First-principles data

HSE06 run on Cu3AlS4 [I-42m] finished: calculated band gap = 0.00 eV
r²SCAN run on La2Zn3 [P-3m1], on the lattice of Sr2Zn3 finished: calculated band gap = 0.00 eV
LDA run on IrRh3 [Pmmm] finished: calculated band gap = 0.00 eV
HSE06 run on BaPbF6 [R-3m] finished: calculated band gap = 5.43 eV
r²SCAN run on LiGaSe2 (lithium selenogallate) [P-4m2], same cell size and shape as LiGaS2 finished: calculated band gap = 2.30 eV [experimental value: unstrained LiGaSe2 (Pna21): band gap = 3.65 eV (single crystal, 298 K)]
HISS run on BaPbWO6 [P312], pressurized to 4 GPa finished: calculated band gap = 3.34 eV
LAK run on Li2In2TeSe3 [C2] finished: calculated band gap = 2.25 eV
r²SCAN run on TiTaNi2Al4 [Pmm2], -3% uniaxial strain along [001] finished: calculated band gap = 0.00 eV